{"compound": "(001) facet of monoclinic-phase HfO2, fluorinated to 7.6 bridging F per nm²", "system": "surface Hf atom (bonded to 4 O, 2 F and H; 1.1 Å below the adsorbate-free surface's top heavy atom) beside intact adsorbed SiH4, coverage 0.95 per nm²", "method": "PBEsol ΔSCF on r²SCAN+rVV10 geometries", "remark": "its lab check passed, but had no case like this; one of several forms of this termination; the surface is metastable, as it has a lower form; its calibration, in a metal, may not carry over; less sure for a transition metal in a compound", "binding energy E_b of the hafnium 4f7/2 level with respect to the vacuum level of the surface without adsorbates (calibrated to one measured line) [eV]": 22.28}